Simulation summary

Calculations on ScTi2Ru3(101) (#123) (thickness t = 11.7 Å) with HSE06 yield a work function φ of 3.62 eV. Calculations on a sheet of NiCO5 (P1) (1 layer) with r2SCAN+rVV10 (remark: doubtful: the run may have ended in a false, metastable or unconverged electronic or spin state) yield an enthalpy of formation of -0.82 eV/atom. Calculations on a neutral Pt-on-Br antisite in Cs2PtCl2Br2 (Pmm2) (28-atom cell) with TM (remark: doubtful) yield a theoretical largest energy gap near the Fermi level of 1.014 eV. Calculations on an Al-for-Pb substitution (AlPb) (next to 5 S and 1 Se) in Pb3S2Se (#123) (1 in every 12 substituted) with r2SCAN+rVV10 (remark: doubtful: it includes the strain energy of another functional's geometry) yield a substitutional energy of -0.20 eV. With GGA-PBEsol, we obtain for Co3Pd3Ni(11-20) (#160) (thickness t = 3.9 Å) a DOS near EF (about ±0.2 eV) of 1.497 states/eV per atom, a spin polarization ratio near the Fermi energy of -69.83 % and a maximum atom-resolved spin moment of 2.029 μ_B. Calculations on neutral antisite S on the Te sublattice (STe) (next to 3 Bi) in Ge2Bi2STe4 (#160) (supercell size: 36 atoms, reference: pure elements) with r2SCAN+rVV10 yield a formation enthalpy of -0.23 eV. With SevenNet-0 (machine-learned potential), we obtain for Y3NiIn3Sn2 (#189) a C44 of 15.79 GPa, a ν_VRH of 0.417, a polycrystalline longitudinal elastic wave velocity vl of 3.183 km/s, an aggregate shear-wave velocity VS of 1.198 km/s and a θD from the mean sound velocity of 139.7 K. Calculations on Zr8NO2(10-10) (#164) (thickness t = 5.8 Å) with HSE06 (remark: doubtful: it includes the strain energy of another functional's geometry) yield a surface formation energy of 1.60 J/m2.